First-principles data

- BaSr₂O₃ in P3̄m1, neutral oxygen-site vacancy (next to 6 Sr), supercell size: 24 atoms: DFT (PBE) (remark: doubtful: the moment doesn't fit the electron count, so bands are partly filled on this k-mesh) theoretical widest gap near the Fermi level 1.889 eV, theoretical gap between filled and empty levels 0.000 eV
- Co₃Ga(0001) surface in P6₃/mmc, 8.1-Å-thick slab: SevenNet-l3i5 (machine-learned potential) surface energy 1.8 J/m²